First-principles data

| Formula | Space group | Method | Elastic modulus C44 [GPa] | Isotropic Poisson ratio (VRH) | Polycrystalline longitudinal sound velocity [km/s] | Transverse acoustic velocity v_T in polycrystalline form [km/s] | Debye temperature from elastic constants [K] |
|---|---|---|---|---|---|---|---|
| Al2Co7Ru3 | #156 | PET-OMat-S (machine-learned potential) | 101.0 | 0.262 | 6.102 | 3.467 | 499.5 |